First-principles data

transition-state theory on HSE06-D3(BJ)//r²SCAN+rVV10 predicts that the reaction [C6H6N]* + HfCp(OMe)3 → OMe* + [C6H6N]Hf(C5H5)(OMe)2 (HfCp(OMe)3 = (cyclopentadienyl)trimethoxohafnium) at a full inhibitor layer of aniline (bound by aniline + OH* → C6H6N* + H2O; 4.2 per nm²), less one molecule per cell, on amorphous HfO2 with 6.7 OH per nm² (1.19 nm² cell, gas at 10 Pa) (remark: not checked against measurements; from a constrained structure, not a true saddle; one patch of a glass that a learned potential made; the products lie above the transition state; with estimated vibrations) has a common logarithm of the forward reaction rate coefficient (per second, from the adsorbed state) at 250 °C of -6.4.